| formula | system | method | remark | result |
|---|---|---|---|---|
| gaseous Ga(EtCp)Me⁻ | singlet, rearranged, anion of: (ethylcyclopentadienyl)(methyl)gallium | ωB97X-D3(BJ) | - | ZPE 4.687 eV |
| a-SiOCN containing 11 at.% H (Si40O40N18C10H14 cell) | one Ne atom, at the minimum-energy site of one simulation cell, centre 2.68 Å from the closest atom of the guest-free glass, closest contact Ne···H = 2.70 Å | rev-vdW-DF2 on r²SCAN+rVV10 geometries | not checked against measurements; the glass is a bond-switching model | energy of solution from the gas phase (negative if energetically favourable) -0.11 eV |
| aqueous [In(CH4N2O)(H2O)5]³⁺ | octahedral, singlet, ligand bound by 1 carbonyl O; ligand, in any protonation state: urea | B3LYP-D4/C-PCM with 12 explicit outer waters | - | mean bond length from In to the ligand's carbonyl O 2.145 Å; mean In–O(H2O) bond length 2.205 Å; number of solute–outer water hydrogen bonds with the solute as donor 12; number of HOH···solute hydrogen bonds from the outer waters 3 |
| gas-phase reaction Y(OMe)3 → YH(OMe)2 + HCHO | - | PBE0-D3(BJ) | not checked against measurements; the saddle lies below the separated products | one-step activation enthalpy at 298 K 189.4 kJ mol⁻¹; molar entropy of activation for one step at 298 K and 1 bar -22 J/(mol K) |
| splitting of chemisorbed SiH2Br into adsorbed SiHBr and a hydrogen adatom on Si-terminated WSi2(112) with the tetragonal structure | - | harmonic transition-state theory on RPBE//rev-vdW-DF2 | the surface itself rearranges | log10 k_fwd (s⁻¹) at 200 °C 6.3; log10 k_fwd (s⁻¹) at 300 °C 7.3; log10 k_fwd (s⁻¹) at 400 °C 8.0; log10 of the reverse rate coefficient in s⁻¹ per surface site at 300 °C, for unit coverages of the reacting species 5.1 |
| conversion of adsorbed Si2H6 and adsorbed fluorine into adsorbed SiH3SiH2 and adsorbed HF on Mo(111) | - | optB88-vdW//rev-vdW-DF2 | the same calculation in rev-vdW-DF2 missed its lab check; the path may rise further; only an estimate, as no saddle converged; further bonds break past the saddle; the top lies below the separated reactants or products | transition-state energy relative to the separately adsorbed reactants 0.13 eV |
| oxygen vacancy (V_O) close to the interface between amorphous ZrO2 and amorphous Al2O3 | 0.1 Å into the amorphous Al2O3 from interface 1, total charge 0, reaction: the O vacancy + H2 → 2 H on its cations | r2SCAN | one path at one site in one model; the start was held apart, and is no minimum; the H2 is bound to the site; not checked against measurements | reaction energy -1.38 eV |
| a free-standing (110) film of 2 cation layers cut from tetragonal (P42/nmc) HfO2 | indexed on a 3.6 × 3.6 × 5.2 Å cell, with 2 × (O replaced by 2 F) on each face per 26 Å² cell | r²SCAN+rVV10 | not checked against measurements; the film left that phase as it relaxed, and what it became depends on the search | cation sublattice layer spacing L1–L2 (L1 at the surface, both faces averaged) 2.809 Å |
| solid Mo(dmamp)2(NtBu)2 | molecular crystal, space group P-1, 2 formula units per primitive cell, hypothetical packing copied from the W analogue | rev-vdW-DF2 | - | average Mo-N bond distance 1.985 Å; average Mo-O bond distance 1.961 Å; intermolecular d_min(H···H) 2.03 Å; intermolecular d_min(C···C) 3.40 Å; smallest intermolecular C–H separation 2.86 Å |
| initially bare amorphous InGaZnO4, after adsorbing 12.0 HF per nm² | 1.16 nm² cell | r²SCAN+rVV10 | a rebuilt layer, which a real surface needn't reach; one patch of a glass that a learned potential made | valence-band maximum (VBM) of the upper half-slab on the absolute vacuum scale -8.36 eV; lowest empty level of the top half of the slab, measured from vacuum -4.62 eV |
| fully strained (unrelaxed in-plane) epitaxial Ni layer on Ir(100) | - | rev-vdW-DF2 | the same calculation in r2SCAN+rVV10 missed its lab check on wetting | wetting energy per atom for monolayer 1 (relative to unstrained bulk metal, negative if wetting is favorable) -0.33 eV; energy per atom to add ML 2, referenced to strain-free bulk metal 0.20 eV; energy per atom to add ML 3, referenced to strain-free bulk metal 0.06 eV; areal energy cost of depositing the first monolayer from the bulk metal (negative if favorable) -0.72 J m⁻²; energy cost per atom of placing the first monolayer in the second layer, with the substrate's top layer above it 0.50 eV |
| loss of one H atom from adsorbed Ta(C2H5)Cl4 to the surface, forming Ta(C2H4)Cl4* and H*, on Al-terminated Al3Ta(110) | - | r²SCAN+rVV10//rev-vdW-DF2 | this method puts whole depositions too far uphill | reaction energy with each species adsorbed separately 0.42 eV |
| tBuNH2 adsorbed on Ru(0001), with a full layer of H in fcc hollows | coverage 0.99 per nm², intact | r²SCAN+rVV10 | - | substrate deformation energy E_def,sub 0.17 eV; adsorbate deformation energy 0.04 eV; interaction energy between the distorted adsorbate and distorted surface -0.80 eV; nonlocal correlation contribution to the adsorption energy (dispersion) -0.43 eV |
| zinc-blende GaAs | bromine incorporated on the arsenic sublattice, 1×10²⁰ cm⁻³ of defects in the +2 charge state, neglecting phonon-carrier scattering | PBEsol (partly with r²SCAN force constants) + T-matrix and Boltzmann transport | the same calculation in r2SCAN missed its lab check on dopants that give free carriers; the defect's scattering is probably a little low | reduction in lattice thermal conductivity at 300 K 39 %; added lattice thermal resistivity Δ(1/κL) at 300 K 18 m K/kW |
| hydroxylated m-ZrO2(-111) with 4.5 bridging OH/nm² | reaction Mo(C6H6)2 → Mo(C6H6)* + C6H6, A = 1.33 nm², P = 10 Pa | transition-state theory on r²SCAN+rVV10 | this method missed its lab check on sticking probabilities; a lower path may exist; a structure isn't fully relaxed; from a constrained structure, not a true saddle; with estimated vibrations | log10 of the reactive sticking coefficient at 250 °C -18.8 |
| hydroxylated wurtzite ZnO(0001) surface with 5.6 OH per nm² in bridge sites | surface Zn atom (bonded to 3 O, and to N of the adsorbate; 1.1 Å below the adsorbate-free surface's top heavy atom) beside the adsorbed product of the step OH* + aniline → NHPh* + H2O, surface coverage 0.92 nm⁻² | PBEsol ΔSCF on r²SCAN+rVV10 geometries | the slab has an unscreened polarization field; the slab's own field lowers the top's lines by roughly 0.2 eV against the substrate's; the product may have lower forms | Zn 2p3/2 binding energy shift relative to the substrate peak 0.14 eV |